DFT results

We ran r2SCAN+rVV10 with HSE06 band edges on the tetragonal ZnGeAs2(110)/cubic Ge(110) heterointerface and found that its VBM of ZnGeAs2 relative to Ge is -0.467 eV and its CBM of ZnGeAs2 relative to Ge is -0.117 eV.
When the hexagonal ZnO(11-20)/orthorhombic AlGaN2(100) [wurtzite (11-20)] heterointerface, lattice match 3 is calculated with r2SCAN+rVV10 with HSE06 band edges, the VBM of ZnO relative to AlGaN2 is -0.614 eV and the CBM of ZnO relative to AlGaN2 is -2.48 eV.
We ran r2SCAN+rVV10 with HSE06 band edges on the trigonal CaO2H2(0001)/cubic CdTe(111)A heterointerface, lattice match 2 and found that its VBM of CaO2H2 relative to CdTe is -2.37 eV and its CBM of CaO2H2 relative to CdTe is 2.48 eV.
When F-43m InSb(110) on Fm-3m Mg2Sn(110) is calculated with r2SCAN+rVV10 with HSE06 band edges, the VBM of InSb relative to Mg2Sn is -0.524 eV and the CBM of InSb relative to Mg2Sn is -0.476 eV.
We ran r2SCAN+rVV10 with HSE06 band edges on the t-ZrO2(001)/cubic C(100) heterointerface and found that its VBM of ZrO2 relative to C is -3.83 eV and its CBM of ZrO2 relative to C is -3.44 eV.
When the hexagonal BN(0001)/cubic BP(110) heterointerface, lattice match 3 is calculated with r2SCAN+rVV10 with HSE06 band edges, the VBM of BN relative to BP is -0.665 eV and the CBM of BN relative to BP is 2.90 eV.
We ran r2SCAN+rVV10 with HSE06 band edges on R-3m CdCl2(0001) on I-42d CuGaSe2(101) and found that its VBM of CdCl2 relative to CuGaSe2 is -3.26 eV and its CBM of CdCl2 relative to CuGaSe2 is 0.240 eV.
We ran r2SCAN+rVV10 with HSE06 band edges on the cubic AgCl(100)/cubic ZnSe(100) heterointerface, lattice match 2 and found that its VBM of AgCl relative to ZnSe is -1.08 eV and its CBM of AgCl relative to ZnSe is -1.06 eV.
When R-3c TeO3(10-11) on R-3c Ga2O3(10-11), fit 3 is calculated with r2SCAN+rVV10 with HSE06 band edges, the VBM of TeO3 relative to Ga2O3 is -0.659 eV and the CBM of TeO3 relative to Ga2O3 is -2.15 eV.
When the cubic CdSe(110)/cubic ZnGa2O4(110) heterointerface is calculated with r2SCAN+rVV10 with HSE06 band edges, the VBM of CdSe relative to ZnGa2O4 is 2.22 eV and the CBM of CdSe relative to ZnGa2O4 is -0.814 eV.
When the zircon-type TaBO4(100)/monoclinic MnPS3(001) heterointerface is calculated with r2SCAN+rVV10 with HSE06 band edges, the VBM of TaBO4 relative to MnPS3 is -2.60 eV and the CBM of TaBO4 relative to MnPS3 is -0.295 eV.
When the cubic CaS(100)/orthorhombic RuAs2(101) heterointerface is calculated with r2SCAN+rVV10 with HSE06 band edges, the VBM of CaS relative to RuAs2 is -1.38 eV and the CBM of CaS relative to RuAs2 is 1.02 eV.
We ran r2SCAN+rVV10 with HSE06 band edges on the cubic La2O3(110)/cubic SrTiO3(110) heterointerface and found that its VBM of La2O3 relative to SrTiO3 is -0.121 eV and its CBM of La2O3 relative to SrTiO3 is 1.45 eV.
We ran r2SCAN+rVV10 with HSE06 band edges on the cubic SrF2(111)/rhombohedral Ba2NF(0001) heterointerface and found that its VBM of SrF2 relative to Ba2NF is -6.36 eV and its CBM of SrF2 relative to Ba2NF is 0.869 eV.
We ran r2SCAN+rVV10 with HSE06 band edges on the cubic NaBr(100)/chalcopyrite CuInTe2(001) heterointerface and found that its VBM of NaBr relative to CuInTe2 is -1.32 eV and its CBM of NaBr relative to CuInTe2 is 3.18 eV.
When the trigonal SiO2(10-10)/tetragonal SnO2(100) heterointerface is calculated with r2SCAN+rVV10 with HSE06 band edges, the VBM of SiO2 relative to SnO2 is -0.368 eV and the CBM of SiO2 relative to SnO2 is 4.64 eV.
We ran r2SCAN+rVV10 with HSE06 band edges on the rhombohedral Al2O3(0001)/quartz-type AlAsO4(0001) heterointerface, lattice match 2 and found that its VBM of Al2O3 relative to AlAsO4 is 0.620 eV and its CBM of Al2O3 relative to AlAsO4 is 2.58 eV.
We ran r2SCAN+rVV10 with HSE06 band edges on the SiC(110) [F-43m]/cubic CuCl(110) heterointerface and found that its VBM of SiC relative to CuCl is -0.800 eV and its CBM of SiC relative to CuCl is -0.940 eV.
When the B1 LiF(100)/hexagonal CuAlO2(10-10) heterointerface is calculated with r2SCAN+rVV10 with HSE06 band edges, the VBM of LiF relative to CuAlO2 is -4.90 eV and the CBM of LiF relative to CuAlO2 is 3.45 eV.
We ran r2SCAN+rVV10 with HSE06 band edges on the SiO2(001) [P41212]/cubic Ge(111) heterointerface, lattice match 2 and found that its VBM of SiO2 relative to Ge is -3.70 eV and its CBM of SiO2 relative to Ge is 3.18 eV.
When the α-CaF2(110)/orthorhombic CaBr2(110) heterointerface, lattice match 2 is calculated with r2SCAN+rVV10 with HSE06 band edges, the VBM of CaF2 relative to CaBr2 is -2.94 eV and the CBM of CaF2 relative to CaBr2 is 0.666 eV.
When the 6H SiC(0001)B/orthorhombic Zn2SnO4(101) [spinel (111)] heterointerface is calculated with r2SCAN+rVV10 with HSE06 band edges, the VBM of SiC relative to Zn2SnO4 is 2.31 eV and the CBM of SiC relative to Zn2SnO4 is 2.41 eV.
We ran r2SCAN+rVV10 with HSE06 band edges on Pnma CaTiO3(001) on F-43m GaAs(110) and found that its VBM of CaTiO3 relative to GaAs is -3.66 eV and its CBM of CaTiO3 relative to GaAs is -1.04 eV.
When the rhombohedral LaAlO3(10-14)/cubic GaN(110) heterointerface is calculated with r2SCAN+rVV10 with HSE06 band edges, the VBM of LaAlO3 relative to GaN is -1.81 eV and the CBM of LaAlO3 relative to GaN is 0.427 eV.
We ran r2SCAN+rVV10 with HSE06 band edges on the monoclinic La2Si2O7(011)/cubic ZnSe(110) heterointerface and found that its VBM of La2Si2O7 relative to ZnSe is -1.99 eV and its CBM of La2Si2O7 relative to ZnSe is 2.62 eV.
We ran r2SCAN+rVV10 with HSE06 band edges on the cubic HfO2(111)/orthorhombic CaSc2O4(100) heterointerface and found that its VBM of HfO2 relative to CaSc2O4 is -0.721 eV and its CBM of HfO2 relative to CaSc2O4 is -0.485 eV.
When the cubic GaP(110)/hexagonal BN(0001) heterointerface is calculated with r2SCAN+rVV10 with HSE06 band edges, the VBM of GaP relative to BN is 1.14 eV and the CBM of GaP relative to BN is -2.17 eV.
We ran r2SCAN+rVV10 with HSE06 band edges on Fm-3m NaF(100) on F-43m TmNiSb(110), fit 2 (remark: 4f levels left out) and found that its VBM of NaF relative to TmNiSb is -6.97 eV and its CBM of NaF relative to TmNiSb is 1.48 eV.
When the cubic K2O(111)/anti-K2NiF4-type Ca4P2O(101) heterointerface is calculated with r2SCAN+rVV10 with HSE06 band edges, the VBM of K2O relative to Ca4P2O is -1.42 eV and the CBM of K2O relative to Ca4P2O is -0.245 eV.
We ran r2SCAN+rVV10 with HSE06 band edges on the NaCl-type NaI(110)/tetragonal Th2N2Te(103) heterointerface and found that its VBM of NaI relative to Th2N2Te is -1.81 eV and its CBM of NaI relative to Th2N2Te is 0.610 eV.
We ran r2SCAN+rVV10 with HSE06 band edges on F-43m GaSb(100) on R3c Ag3AsS3(11-20) and found that its VBM of GaSb relative to Ag3AsS3 is 0.895 eV and its CBM of GaSb relative to Ag3AsS3 is -0.267 eV.
When the B1 LiF(100)/cubic LaAlO3(100) heterointerface, lattice match 3 is calculated with r2SCAN+rVV10 with HSE06 band edges, the VBM of LiF relative to LaAlO3 is -3.30 eV and the CBM of LiF relative to LaAlO3 is 3.68 eV.